Computed values

At the r2SCAN level, CuCoHf₂Ge₂ in Pmc2₁ shows a formation enthalpy of -0.57 eV per atom.
According to r2SCAN+U+rVV10, V₄Zn₂O₉ in C2/c has a volume of 10.1 Å³/atom.
At the r2SCAN+U level, V₇Ga₈YO₂₄ in P3̄m1 (remark: the magnetic order is undecided) shows a magnetic moment per atom of 0.35 μ_B/atom.
At the r2SCAN level, Ti₂Ga₂O₇ in P2₁/c shows a volume of 12.5 Å³/atom.
According to the study of a defect (r2SCAN, along one configuration coordinate), substitutional N on the O site (N_{O}) in V₂Zn₄O₉ in P2₁ has a Huang–Rhys parameter S of the defect center of 13.7 and a RT width of the acceptor PL band of 0.692 eV.
According to r2SCAN, Sc₅YN₅ in Cm has a formation enthalpy of -1.93 eV per atom.
According to HSEsol, CaHg7Zn24Se32 in Cm has a computed Eg (with SOC) of 1.59 eV, a mass per unit volume of 6.03 g/cm3 and an energy relative to competing phases of 22 meV per atom.
At the r2SCAN level, the (112) facet of Zn₅Sr₂Si₃ in P4mm shows an adsorption energy of intact NH₃ (r²SCAN) of -0.82 eV.
At the r2SCAN level, the (010) facet of MoBa₂N₃ in Cmce shows an Ead of H using r²SCAN of -0.54 eV, an Ead of S using r²SCAN of -2.82 eV and a difference in adsorption energies (H minus S) at the r²SCAN level of 2.28 eV.
According to r2SCAN, the (010) facet of SnCdAg₂SeS₃ in Pc has an IP of 5.82 eV.
According to r2SCAN, Sc30Ge40N in Amm2 (no spin) has a formation enthalpy of -0.73 eV per atom.
At the RPBE level, the (113) facet of In₈NiY₂ in P4/mmm shows a DFT (RPBE) adsorption energy for N* of -0.34 eV.
At the r2SCAN level, distorted perovskite strontium hafnium sulfide shows a volume of 23.3 Å³/atom.
At the r2SCAN level, the (110) facet of SnPdMgLi in F4̄3m shows a workfunction of 3.52 eV.
According to r2SCAN, BiAgCl₄ in C2/c has an optical dielectric constant calculated with r2SCAN of 3.55.
At the r2SCAN+rVV10 level, the (110) facet of SnIn₂Se in I4̄2d shows an IP of 4.73 eV.